Relaxed structures from a DFT study of AlH(CH3) adsorbed on Al/Rh-terminated RhAl(110) precovered with 5.9 Cl per nm²

They can include metastable forms and reference structures, such as a clean host or a free molecule. Learned potentials proposed many of the starting structures, and made any amorphous part.

A slab (Al33CCl6H4Rh32), relaxed in rev-vdW-DF2 with the first 32 atoms held:
76
Lattice="10.3569 0 0 -3.4523 9.7646 0 0 0 25" pbc="T T F"
Rh 0.863 1.221 6
Al 3.452 1.221 6
Rh 6.042 1.221 6
Al 8.631 1.221 6
Al 0 3.662 6
Rh 2.589 3.662 6
Al 5.178 3.662 6
Rh 7.768 3.662 6
Rh -0.863 6.103 6
Al 1.726 6.103 6
Rh 4.315 6.103 6
Al 6.905 6.103 6
Al -1.726 8.544 6
Rh 0.863 8.544 6
Al 3.452 8.544 6
Rh 6.042 8.544 6
Al 0 0 8.114
Rh 2.589 0 8.114
Al 5.178 0 8.114
Rh 7.768 0 8.114
Rh -0.863 2.441 8.114
Al 1.726 2.441 8.114
Rh 4.315 2.441 8.114
Al 6.905 2.441 8.114
Al -1.726 4.882 8.114
Rh 0.863 4.882 8.114
Al 3.452 4.882 8.114
Rh 6.042 4.882 8.114
Rh -2.589 7.324 8.114
Al 0 7.324 8.114
Rh 2.589 7.324 8.114
Al 5.179 7.324 8.114
Rh 0.86 1.228 10.191
Al 3.451 1.206 10.226
Rh 6.035 1.213 10.194
Al 8.629 1.232 10.218
Al 0.008 3.67 10.212
Rh 2.578 3.665 10.234
Al 5.163 3.674 10.244
Rh 7.76 3.684 10.18
Rh -0.855 6.093 10.214
Rh 4.276 6.111 10.219
Al 6.895 6.113 10.212
Al -1.729 8.546 10.198
Rh 0.883 8.523 10.231
Al 3.447 8.56 10.245
Rh 6.028 8.559 10.185
Al 1.718 6.091 10.278
Rh 2.478 0.015 12.201
Rh 7.707 0.094 12.233
Rh 4.247 2.44 12.229
Rh 9.436 2.543 12.177
Rh 5.998 4.974 12.23
Rh 7.699 7.392 12.172
Al 6.876 2.49 12.312
Al 10.304 0.043 12.435
Al 1.733 2.401 12.419
Rh 0.828 4.944 12.356
Al -0.011 7.322 12.393
Rh 2.568 7.381 12.411
Al 5.137 7.367 12.35
Al 5.172 0.009 12.52
Al 3.489 4.854 12.535
Al 8.6 4.932 12.459
H 2.924 7.66 14.002
Cl 0.575 3.118 14.309
Cl -1.114 8.189 14.262
Cl 4.826 1.246 14.438
Cl 7.367 4.784 14.409
Cl 5.667 9.633 14.41
Al 1.819 6.154 14.499
Cl 3.593 4.799 14.974
H -0.146 6.019 16.151
C 0.88 6.414 16.192
H 0.818 7.482 16.45
H 1.421 5.889 16.993

A slab (Al33CCl6H4Rh32), relaxed in rev-vdW-DF2 with the first 32 atoms held:
76
Lattice="10.3569 0 0 -3.4523 9.7646 0 0 0 25" pbc="T T F"
Rh 0.863 1.221 6
Al 3.452 1.221 6
Rh 6.042 1.221 6
Al 8.631 1.221 6
Al 0 3.662 6
Rh 2.589 3.662 6
Al 5.178 3.662 6
Rh 7.768 3.662 6
Rh -0.863 6.103 6
Al 1.726 6.103 6
Rh 4.315 6.103 6
Al 6.905 6.103 6
Al -1.726 8.544 6
Rh 0.863 8.544 6
Al 3.452 8.544 6
Rh 6.042 8.544 6
Al 0 0 8.114
Rh 2.589 0 8.114
Al 5.178 0 8.114
Rh 7.768 0 8.114
Rh -0.863 2.441 8.114
Al 1.726 2.441 8.114
Rh 4.315 2.441 8.114
Al 6.905 2.441 8.114
Al -1.726 4.882 8.114
Rh 0.863 4.882 8.114
Al 3.452 4.882 8.114
Rh 6.042 4.882 8.114
Rh -2.589 7.324 8.114
Al 0 7.324 8.114
Rh 2.589 7.324 8.114
Al 5.179 7.324 8.114
Rh 0.861 1.223 10.216
Al 3.447 1.234 10.223
Rh 6.049 1.21 10.196
Al 8.645 1.218 10.2
Rh 2.583 3.668 10.216
Al 5.185 3.657 10.216
Rh 7.752 3.667 10.222
Rh -0.891 6.103 10.216
Al 1.724 6.108 10.227
Rh 4.303 6.087 10.195
Rh 6.081 8.522 10.195
Al -1.711 8.553 10.232
Rh 0.859 8.554 10.197
Al 3.455 8.556 10.218
Al -0.008 3.673 10.258
Al 6.9 6.082 10.261
Rh 7.778 0.044 12.189
Rh 9.449 2.436 12.217
Rh 4.315 2.492 12.186
Rh 2.653 7.341 12.219
Rh -0.801 9.757 12.229
Rh 6.021 4.945 12.334
Rh 0.837 4.98 12.256
Al 5.17 7.333 12.294
Al 6.921 2.427 12.39
Al 1.69 2.478 12.432
Rh -2.587 7.346 12.383
Al -0.021 7.352 12.359
Al -3.405 9.726 12.413
Al 5.181 0.022 12.456
Al 3.448 4.9 12.485
Al -1.669 4.847 12.57
H -2.342 7.722 13.976
Cl 9.254 0.671 14.3
Cl 5.808 3.064 14.336
Cl 2.239 1.371 14.376
Cl 2.206 4.879 14.429
Cl 2.109 8.635 14.419
Al 6.932 6.2 14.459
Cl -1.703 4.866 15.074
H 4.989 7.397 15.632
C 5.758 6.671 15.942
H 5.242 5.781 16.334
H 6.336 7.121 16.764

A slab (Al33CCl6H4Rh32), relaxed in rev-vdW-DF2 with the first 32 atoms held:
76
Lattice="10.3569 0 0 -3.4523 9.7646 0 0 0 25" pbc="T T F"
Rh 0.863 1.221 6
Al 3.452 1.221 6
Rh 6.042 1.221 6
Al 8.631 1.221 6
Al 0 3.662 6
Rh 2.589 3.662 6
Al 5.178 3.662 6
Rh 7.768 3.662 6
Rh -0.863 6.103 6
Al 1.726 6.103 6
Rh 4.315 6.103 6
Al 6.905 6.103 6
Al -1.726 8.544 6
Rh 0.863 8.544 6
Al 3.452 8.544 6
Rh 6.042 8.544 6
Al 0 0 8.114
Rh 2.589 0 8.114
Al 5.178 0 8.114
Rh 7.768 0 8.114
Rh -0.863 2.441 8.114
Al 1.726 2.441 8.114
Rh 4.315 2.441 8.114
Al 6.905 2.441 8.114
Al -1.726 4.882 8.114
Rh 0.863 4.882 8.114
Al 3.452 4.882 8.114
Rh 6.042 4.882 8.114
Rh -2.589 7.324 8.114
Al 0 7.324 8.114
Rh 2.589 7.324 8.114
Al 5.179 7.324 8.114
Rh 0.865 1.205 10.179
Al 3.455 1.211 10.203
Rh 6.033 1.227 10.215
Al 8.633 1.212 10.206
Al -0.009 3.674 10.226
Rh 2.57 3.678 10.172
Al 5.168 3.659 10.225
Rh 7.759 3.659 10.191
Rh -0.857 6.112 10.207
Rh 4.292 6.134 10.209
Al 6.887 6.103 10.225
Rh 0.89 8.534 10.242
Rh 6.047 8.542 10.231
Al 3.465 8.562 10.246
Al 1.706 6.108 10.259
Al -1.711 8.537 10.264
Rh 2.57 0.071 12.231
Rh 7.761 0.058 12.226
Rh 4.18 2.477 12.204
Rh 9.439 2.459 12.191
Rh 5.956 4.891 12.213
Al 1.661 2.47 12.299
Rh 0.83 4.913 12.315
Al 3.442 4.894 12.335
Rh 7.784 7.232 12.252
Al 6.87 2.45 12.428
Al 8.627 4.854 12.352
Rh 2.619 7.322 12.412
Al -3.38 9.736 12.424
Al 1.788 9.746 12.424
Al 5.145 7.344 12.521
Al -0.054 7.355 12.573
H 2.674 8.187 13.799
Cl 4.204 0.901 14.278
Cl 9.434 0.913 14.295
Cl 6.667 3.651 14.386
Cl 6.451 7.309 14.429
Al 1.983 6.473 14.727
Cl 1.243 4.298 14.782
Cl -0.077 7.416 15.017
H 4.053 6.078 16.166
C 3.129 6.664 16.291
H 3.42 7.715 16.445
H 2.619 6.306 17.199

A slab (Al33CCl6H4Rh32), relaxed in rev-vdW-DF2 with the first 32 atoms held:
76
Lattice="10.3569 0 0 -3.4523 9.7646 0 0 0 25" pbc="T T F"
Rh 0.863 1.221 6
Al 3.452 1.221 6
Rh 6.042 1.221 6
Al 8.631 1.221 6
Al 0 3.662 6
Rh 2.589 3.662 6
Al 5.178 3.662 6
Rh 7.768 3.662 6
Rh -0.863 6.103 6
Al 1.726 6.103 6
Rh 4.315 6.103 6
Al 6.905 6.103 6
Al -1.726 8.544 6
Rh 0.863 8.544 6
Al 3.452 8.544 6
Rh 6.042 8.544 6
Al 0 0 8.114
Rh 2.589 0 8.114
Al 5.178 0 8.114
Rh 7.768 0 8.114
Rh -0.863 2.441 8.114
Al 1.726 2.441 8.114
Rh 4.315 2.441 8.114
Al 6.905 2.441 8.114
Al -1.726 4.882 8.114
Rh 0.863 4.882 8.114
Al 3.452 4.882 8.114
Rh 6.042 4.882 8.114
Rh -2.589 7.324 8.114
Al 0 7.324 8.114
Rh 2.589 7.324 8.114
Al 5.179 7.324 8.114
Rh 0.853 1.239 10.162
Al 3.44 1.222 10.22
Rh 6.027 1.223 10.207
Al 8.614 1.229 10.207
Al -0.005 3.659 10.249
Rh 2.573 3.691 10.223
Rh 7.773 3.661 10.222
Rh -0.832 6.089 10.233
Rh 4.311 6.109 10.226
Al 6.917 6.101 10.211
Al -1.729 8.543 10.204
Rh 0.871 8.541 10.234
Al 3.452 8.53 10.218
Rh 6.032 8.535 10.163
Al 5.165 3.668 10.252
Al 1.745 6.114 10.276
Rh 2.462 0.042 12.205
Rh -0.839 2.373 12.248
Rh 4.227 2.42 12.236
Rh 6.044 4.951 12.222
Rh 7.705 7.39 12.184
Rh 4.29 9.759 12.164
Al 6.861 9.761 12.294
Al 1.683 2.462 12.383
Al 6.84 2.472 12.39
Al -1.685 4.873 12.445
Rh 0.831 4.885 12.413
Al 0.011 7.325 12.407
Rh 2.541 7.331 12.36
Al 5.197 7.322 12.431
Al 1.704 9.75 12.434
Al 3.514 4.83 12.517
H 0.62 4.494 14.005
Cl 8.036 2.023 14.315
Cl -1.016 8.223 14.279
Cl 4.747 1.106 14.393
Cl 7.447 5.251 14.356
Cl 4.111 7.978 14.395
Al 1.764 5.976 14.509
Cl 3.582 4.666 14.961
C 1.186 6.721 16.218
H 1.264 7.818 16.231
H 0.139 6.456 16.43
H 1.82 6.32 17.023

A slab (Al33CCl6H4Rh32), relaxed in rev-vdW-DF2 with the first 32 atoms held:
76
Lattice="10.3569 0 0 -3.4523 9.7646 0 0 0 25" pbc="T T F"
Rh 0.863 1.221 6
Al 3.452 1.221 6
Rh 6.042 1.221 6
Al 8.631 1.221 6
Al 0 3.662 6
Rh 2.589 3.662 6
Al 5.178 3.662 6
Rh 7.768 3.662 6
Rh -0.863 6.103 6
Al 1.726 6.103 6
Rh 4.315 6.103 6
Al 6.905 6.103 6
Al -1.726 8.544 6
Rh 0.863 8.544 6
Al 3.452 8.544 6
Rh 6.042 8.544 6
Al 0 0 8.114
Rh 2.589 0 8.114
Al 5.178 0 8.114
Rh 7.768 0 8.114
Rh -0.863 2.441 8.114
Al 1.726 2.441 8.114
Rh 4.315 2.441 8.114
Al 6.905 2.441 8.114
Al -1.726 4.882 8.114
Rh 0.863 4.882 8.114
Al 3.452 4.882 8.114
Rh 6.042 4.882 8.114
Rh -2.589 7.324 8.114
Al 0 7.324 8.114
Rh 2.589 7.324 8.114
Al 5.179 7.324 8.114
Rh 0.851 1.237 10.188
Al 3.456 1.233 10.239
Rh 6.015 1.224 10.23
Al 8.609 1.22 10.207
Rh 2.582 3.641 10.207
Al -0.017 3.652 10.212
Rh 7.722 3.677 10.202
Rh -0.844 6.109 10.185
Al 1.718 6.104 10.233
Rh 4.336 6.093 10.203
Al 6.922 6.135 10.216
Rh 0.861 8.546 10.239
Al 3.446 8.525 10.226
Rh 6.052 8.547 10.207
Al -1.713 8.565 10.232
Al 5.165 3.655 10.26
Rh 7.673 0.03 12.193
Rh 2.523 0.133 12.229
Rh 9.464 2.385 12.194
Rh 0.736 4.879 12.219
Rh -2.585 7.393 12.216
Al 3.368 4.924 12.276
Al 8.589 4.902 12.321
Rh 6.065 4.973 12.334
Rh 2.537 7.328 12.254
Al 10.335 0.013 12.426
Rh 4.308 2.573 12.369
Al 5.198 7.358 12.42
Al 1.685 2.473 12.497
Al 6.874 2.474 12.483
Al 0.006 7.318 12.522
Al 1.74 9.734 12.457
H 6.493 5.205 13.913
Cl 4.042 0.663 14.333
Cl 5.381 8.917 14.308
Cl 8.148 2.591 14.426
Cl 1.197 3.566 14.431
Al 4.915 4.19 14.386
Cl -1.21 7.281 14.463
Cl 3.32 6.087 14.556
C 5.029 3.617 16.24
H 5.657 2.72 16.342
H 4.024 3.388 16.625
H 5.462 4.418 16.859

A slab (Al33CCl6H4Rh32), relaxed in rev-vdW-DF2 with the first 32 atoms held:
76
Lattice="10.3569 0 0 -3.4523 9.7646 0 0 0 25" pbc="T T F"
Rh 0.863 1.221 6
Al 3.452 1.221 6
Rh 6.042 1.221 6
Al 8.631 1.221 6
Al 0 3.662 6
Rh 2.589 3.662 6
Al 5.178 3.662 6
Rh 7.768 3.662 6
Rh -0.863 6.103 6
Al 1.726 6.103 6
Rh 4.315 6.103 6
Al 6.905 6.103 6
Al -1.726 8.544 6
Rh 0.863 8.544 6
Al 3.452 8.544 6
Rh 6.042 8.544 6
Al 0 0 8.114
Rh 2.589 0 8.114
Al 5.178 0 8.114
Rh 7.768 0 8.114
Rh -0.863 2.441 8.114
Al 1.726 2.441 8.114
Rh 4.315 2.441 8.114
Al 6.905 2.441 8.114
Al -1.726 4.882 8.114
Rh 0.863 4.882 8.114
Al 3.452 4.882 8.114
Rh 6.042 4.882 8.114
Rh -2.589 7.324 8.114
Al 0 7.324 8.114
Rh 2.589 7.324 8.114
Al 5.179 7.324 8.114
Rh 0.872 1.214 10.21
Al 3.461 1.226 10.238
Rh 6.047 1.204 10.188
Al 8.632 1.214 10.211
Al 0.004 3.66 10.224
Rh 2.588 3.669 10.235
Al 5.185 3.658 10.219
Rh 7.77 3.664 10.19
Rh -0.826 6.093 10.221
Al 1.725 6.102 10.226
Rh 4.301 6.118 10.187
Al 6.912 6.111 10.186
Rh 0.853 8.541 10.2
Rh 6.033 8.541 10.237
Al 3.447 8.552 10.232
Al -1.722 8.531 10.259
Rh 6.109 4.897 12.137
Rh -0.796 2.398 12.167
Rh 4.45 2.401 12.235
Rh 7.774 7.228 12.217
Rh -0.782 9.755 12.241
Rh 7.726 0.065 12.256
Rh 2.544 7.26 12.268
Al -1.657 4.84 12.444
Rh 0.899 4.855 12.364
Al 3.491 4.875 12.417
Al 5.06 7.343 12.441
Al 1.762 9.71 12.429
Al 1.733 2.444 12.508
Al 6.949 2.477 12.456
Al -3.398 9.719 12.453
Al -0.065 7.349 12.581
H 0.84 4.594 13.995
Cl 6.284 6.574 14.255
Cl 1.99 1.109 14.402
Cl 8.218 3.36 14.365
Cl 4.093 3.734 14.354
Cl 5.625 9.753 14.356
Al 1.765 6.275 14.455
Cl -0.194 7.368 15.006
H 3.77 6.043 16.074
C 2.679 6.11 16.175
H 2.33 5.213 16.713
H 2.435 6.992 16.787

A slab (Al32Cl6Rh32), relaxed in rev-vdW-DF2 with the first 32 atoms held:
70
Lattice="10.3569 0 0 -3.4523 9.7646 0 0 0 25" pbc="T T F"
Rh 0.863 1.221 6
Al 3.452 1.221 6
Rh 6.042 1.221 6
Al 8.631 1.221 6
Al 0 3.662 6
Rh 2.589 3.662 6
Al 5.178 3.662 6
Rh 7.768 3.662 6
Rh -0.863 6.103 6
Al 1.726 6.103 6
Rh 4.315 6.103 6
Al 6.905 6.103 6
Al -1.726 8.544 6
Rh 0.863 8.544 6
Al 3.452 8.544 6
Rh 6.042 8.544 6
Al 0 0 8.114
Rh 2.589 0 8.114
Al 5.178 0 8.114
Rh 7.768 0 8.114
Rh -0.863 2.441 8.114
Al 1.726 2.441 8.114
Rh 4.315 2.441 8.114
Al 6.905 2.441 8.114
Al -1.726 4.882 8.114
Rh 0.863 4.882 8.114
Al 3.452 4.882 8.114
Rh 6.042 4.882 8.114
Rh -2.589 7.324 8.114
Al 0 7.324 8.114
Rh 2.589 7.324 8.114
Al 5.179 7.324 8.114
Rh 0.86 1.23 10.197
Al 3.446 1.217 10.244
Rh 6.026 1.215 10.205
Al 8.624 1.23 10.218
Al -0.004 3.667 10.208
Rh 2.588 3.663 10.225
Al 5.161 3.669 10.25
Rh 7.755 3.679 10.184
Rh -0.866 6.112 10.197
Al 1.719 6.1 10.244
Rh 4.3 6.098 10.205
Al 6.897 6.112 10.218
Al -1.73 8.549 10.208
Rh 0.862 8.546 10.225
Al 3.435 8.552 10.249
Rh 6.029 8.562 10.185
Rh 2.472 0.022 12.218
Rh 7.699 0.095 12.234
Rh 9.425 2.511 12.183
Rh 0.747 4.905 12.219
Rh 5.974 4.978 12.234
Rh 7.699 7.392 12.182
Rh 4.223 2.476 12.263
Al 6.864 2.491 12.328
Rh 2.497 7.359 12.262
Al 5.138 7.374 12.328
Al 10.302 0.038 12.441
Al 1.722 2.423 12.449
Al 8.576 4.92 12.442
Al 5.171 0.004 12.524
Al 3.445 4.887 12.524
Al -0.004 7.306 12.45
Cl 0.644 3.211 14.313
Cl -1.079 8.097 14.314
Cl 4.824 1.274 14.429
Cl 7.316 4.683 14.382
Cl 3.101 6.16 14.428
Cl 5.591 9.56 14.382
